F$_{4}$PbPd in I4/mcm, neutral Pd interstitial (Pd$_{\mathrm{i}}$), 24-atom cell, μ$_{i}$ = μ$_{i}$(pure element) by DFT (LDA) → defect formation enthalpy ΔH$_{f}$ 2.4 eV
Cd4Zn3S5Te2 in R3m, neutral S vacancy (site 1 of 5), 42-atom cell, from the pure elements by DFT-PBEsol → defect formation enthalpy ΔH$_{f}$ 2.5 eV
F$_{6}$GaTl in R$\bar{3}$, neutral Tl vacancy (VTl), 32-atom cell, μ$_{i}$ = μ$_{i}$(pure element) by SevenNet-0 (machine-learned potential) → defect formation enthalpy ΔH$_{f}$ 9.0 eV
P$_{2}$Pt$_{2}$SrY in P$\bar{3}$m1, neutral Pt antisite on the Y site (PtY), 24-atom cell, μ$_{i}$ = μ$_{i}$(pure element) by r²SCAN+SOC (remark: doubtful: it includes the strain energy of another functional's geometry) → defect formation enthalpy ΔH$_{f}$ 5.0 eV
ordered GeS$_{0.125}$Se$_{0.25}$Te$_{0.625}$ in P1, neutral Te vacancy (VTe) (site 3 of 5), 48-atom cell, μ$_{i}$ = μ$_{i}$(pure element) by DFT (r2SCAN) (remark: doubtful: it includes the strain energy of another functional's geometry) → defect formation enthalpy ΔH$_{f}$ 2.2 eV
Ge$_{4}$Sc$_{3}$ in Cmcm, neutral Ge vacancy (VGe) (next to 3 Ge and 6 Sc), 42-site supercell, μ_Sc at the Sc-rich limit by PET-OMAD-S (machine-learned potential) → defect formation enthalpy ΔH$_{f}$ 0.1 eV
Ga5AlNP5 in Pm, neutral N-on-P antisite (site 2 of 5), 24-atom cell, from the pure elements by SevenNet-l3i5 (machine-learned potential) → defect formation enthalpy ΔH$_{f}$ 0.6 eV
InMnTiS3 in Cmcm, neutral S-on-Ti antisite, 36-atom cell, from the pure elements by DFT-PBEsol (remark: not the ground state) → defect formation enthalpy ΔH$_{f}$ 5.8 eV
ScCuZrSe4 in Imma, neutral Se vacancy (next to 1 Cu, 1 Sc and 2 Zr), 28-atom cell, from the pure elements by DFT-PBEsol → defect formation enthalpy ΔH$_{f}$ 3.4 eV
Au$_{3}$InNi$_{3}$Sn$_{5}$ in P3m1, neutral Ni vacancy (VNi) (site 2 of 3), 36-atom cell, μ$_{i}$ = μ$_{i}$(pure element) by MACE-MPA-0 (machine-learned potential) → defect formation enthalpy ΔH$_{f}$ 0.7 eV
CaGa$_{4}$Pd$_{2}$Ru in R$\bar{3}$m, neutral Ga antisite on the Pd site (GaPd), 32-atom cell, μ$_{i}$ = μ$_{i}$(pure element) by DFT-PBEsol → defect formation enthalpy ΔH$_{f}$ 0.9 eV
SrCaCr2O8 in I-4m2, neutral Cr vacancy (site 1 of 2), 36-atom cell, from the pure elements by optPBE-vdW (remark: doubtful: it includes the strain energy of another functional's geometry) → defect formation enthalpy ΔH$_{f}$ 14.9 eV
Ge$_{5}$Si$_{7}$ in Pm, neutral Si vacancy (VSi) (site 6 of 7), 24-site supercell, μ_Si at the Si-rich limit by DFT-PBEsol → defect formation enthalpy ΔH$_{f}$ 2.5 eV
N$_{7}$Ti$_{3}$Zr$_{4}$ in P$\bar{1}$, neutral Ti antisite on the Zr site (TiZr) (site 1 of 2), 28-atom cell, μ$_{i}$ = μ$_{i}$(pure element) by DFT (r2SCAN) → defect formation enthalpy ΔH$_{f}$ 0.1 eV
Mg2RhIn3 in Pmma, neutral Mg-on-Rh antisite, 24-atom cell, from the pure elements by WC (remark: doubtful: it includes the strain energy of another functional's geometry) → defect formation enthalpy ΔH$_{f}$ 2.0 eV
Ni$_{2}$O$_{6}$PbPt in R3, neutral Ni vacancy (VNi) (site 2 of 2), 40-atom cell, μ$_{i}$ = μ$_{i}$(pure element) by hybrid DFT (HSE06) (remark: doubtful: it includes the strain energy of another functional's geometry) → defect formation enthalpy ΔH$_{f}$ 4.8 eV